Compound; Functional; Remark; Activation enthalpy at 298 K (one step, from separated reactants) [kJ/mol]
the gas-phase reaction AlEt2Cl + H2O → AlEtCl(OH) + C2H6; ωB97M(2)//PBE0-D3(BJ); "not checked against measurements; the reactants first form a complex; the barrier from the reactants' complex may be much higher"; -10.1